Computed values

## Ni3C in R-3c
r²SCAN results
principal EFG component Vzz at the Ni site: 4.05 ×10²¹ V/m²
(Vxx − Vyy)/Vzz at the Ni site: 0.57
Ni NQCC (absolute value): 15.8 MHz
maximum nickel nuclear quadrupole resonance (NQR) frequency: 8.34 MHz
principal EFG component Vzz at the C site: 0.12 ×10²¹ V/m²
(Vxx − Vyy)/Vzz at the C site: 0.00

## CrRhAl2 in Fm-3m
r²SCAN results
number of electrons in occupied 3d states per Cr atom: 5.2
Cr 3d-band center vs. EF (occupied states): -2.81 eV
number of electrons in occupied 4d states per Rh atom: 8.5
Rh 4d-band center vs. EF (occupied states): -3.65 eV
number of electrons in occupied 3p states per Al atom: 2.2
Al 3p-band center vs. EF (occupied states): -4.45 eV

## Sr4CaRu3O12 in Im-3m
r²SCAN results
max. atomic-sphere spin moment ms: 1.39 μ_B

## Ag5Au6Al in Cmmm
r²SCAN results
product of resistivity and electron mean free path along the least favourable axis: 11.3 ×10⁻¹⁶ Ω m²

## La5Cu2Au3Al15 in I4mm
r²SCAN results
elastic constant C11: 158 GPa
elastic constant C12: 38.9 GPa
elastic constant C13: 66.3 GPa
elastic constant C33: 143 GPa
elastic constant C44: 65.1 GPa
elastic constant C66: 56.3 GPa

## In3Ga4 in I4/mmm
r²SCAN results
average volume per atom: 21.6 A^3/atom

## Mn2TeSe2 in Immm
r²SCAN results
site-projected magnetic moment of Mn: 4.01 μ_B
site-projected magnetic moment of Te: -0.19 μ_B
site-projected magnetic moment of Se: -0.11 μ_B

## Cs2TlFeO4 in I-4
r2SCAN+U results
NN Fe–O separation: 1.88 Å
NN Tl–O separation: 2.16 Å
NN Cs–O separation: 3.00 Å

## CsNb2PS10 in Pc
r2SCAN+rVV10 results
energy separation between the two highest valence bands: 0.00 eV

## V12FeAl3 in Pmmm
r²SCAN results
formation energy from the elements: -0.15 eV/atom

## Ag2HfS3 in Cmce
r²SCAN results
electron effective mass along the a axis: 0.59 m_0
electron m* (∥ b): 0.86 m_0
electron effective mass along the c axis: 2.0 m_0

## Cs4As2O5 in Cm
r2SCAN+rVV10 results
electron effective mass: 0.79 m_0